Simulation summary

compound & symmetry & system & method & remark & result \\
\hline
elemental silicon & - & complex of a substitutional sulfur dopant and a substitutional germanium dopant, charge 0, atom: Ge with 3 Si at 2.35 to 2.37 Å and 1 S at 2.77 Å, part of the defect & HSE06 ΔSCF on r2SCAN geometries & such values missed their lab check; one k-point can split like atoms by about 0.3 eV; less sure, as charge may have moved towards the hole & Ge 2p BE shift referenced to the germanium-on-silicon defect with charge 0 -0.58 eV \\
Si4O5N2/Si(001) interface & - & Si atom (bonded to 1 O at 1.65 Å and 3 Si at 2.32 to 2.36 Å; 3.7 Å from the defect's centre; 2.5 Å into the Si from the interface) at an N vacancy (charge 0; spin moment 1 μB; 1.0 Å into the amorphous Si4O5N2 from the interface) in a stack & PBEsol ΔSCF on HSE06 geometries & atoms' shifts narrowly missed their lab check; one small model of the interface; atoms move off their sites; the frozen core made Si's shifts 12% too large in test molecules & Si 2p initial-state shift referenced to the same atom without the defect 0.03 eV; contribution of final-state screening to the silicon 2p XPS shift compared with the same atom without the defect -0.11 eV \\
0.5 ML O(3-fold hollow)/Mo(110)-(2×1) & - & F atom (bonded to 3 Mo of the surface; one of 2 alike) of reacted F2 (split into 2 × F (on Mo)), surface coverage 0.89 nm⁻² & PBEsol ΔSCF on r2SCAN+rVV10 geometries & its lab check passed, but had no case like this; other products may be lower & F 1s XPS peak position on a Fermi-referenced binding-energy scale calibrated with one measured line 684.48 eV \\
N occupying the oxygen site in a-InGaZnO4 & - & at E_F = E_CBM, against ½N2 and ½O2 & r²SCAN & a learned potential made the glass; not checked against measurements, and a related check on crystals missed & standard deviation of the defect formation energy across sites (q = +1) 0.42 eV; standard deviation of the defect formation energy across sites (q = -1) 0.21 eV \\
amorphous SiO2 with a surface Si-CH3 density of 4.1 nm⁻² & - & etch step (*O)3Si(CH3) + HF(g) → (*O)3SiF + CH4(g) (HF replacing CH3), reacting Si initially has nearest neighbors O at 1.61, 1.64 and 1.66 Å and C at 1.84 Å and loses its bond to the one at 1.84 Å, 1.45 nm² cell & r2SCAN+rVV10 & one patch of a glass that a learned potential made; one site of one small amorphous model; charges from the smooth valence density & net atomic charge of the reacting Si in the TS from Bader analysis 3.17 e; net atomic charge of the reacting C in the TS from Bader analysis -0.67 e; net atomic charge of the reacting F in the TS from Bader analysis -0.79 e; net atomic charge of the reacting H in the TS from Bader analysis 0.53 e \\
β-Si3N4(0001) (6.0 NH2/nm², 6.0 NH/nm²) & - & Si atom (in C4H12NSi; bonded to 2 H and N, and to N of the surface) of the adsorbed product of the step N-H* + SiH2(NHtBu)2 → N-SiH2(NHtBu)* + tBuNH2, surface coverage 0.67 nm⁻² & r2SCAN ΔSCF on r2SCAN+rVV10 geometries & not checked against measurements; the product may have lower forms & core-level Si 2p3/2 binding-energy shift (relative to Si bonded to 2 H and 2 N in gaseous SiH2(NHtBu)2) -1.15 eV; initial-state part of the Si 2p3/2 shift (relative to Si bonded to 2 H and 2 N in gaseous SiH2(NHtBu)2) -0.19 eV; final-state (screening) part of the Si 2p3/2 shift (relative to Si bonded to 2 H and 2 N in gaseous SiH2(NHtBu)2) -0.96 eV \\
gas-phase dissociation 2-C5F8⁻ → CF3CFCCCF3 + F⁻ & - & parent molecule: octafluoro-2-pentyne & ωB97M-V//ωB97X-D3(BJ) & not checked against measurements & 0 K dissociation energy 2.13 eV \\
CaAgBi intermetallic & #194 & r2SCAN-relaxed structure & GGA-PBEsol & without dispersion, so weakly bound layers or chains may lie too far apart; its Fermi surface is small, so slight doping could change this greatly & specific Sharvin conductance, (0001) plane 0.0263 ×10¹⁵ S/m²; specific Sharvin conductance, (10-10) plane 0.0578 ×10¹⁵ S/m²; specific Sharvin conductance, (11-20) plane 0.0590 ×10¹⁵ S/m²; specific Sharvin conductance, (10-11) plane 0.0531 ×10¹⁵ S/m² \\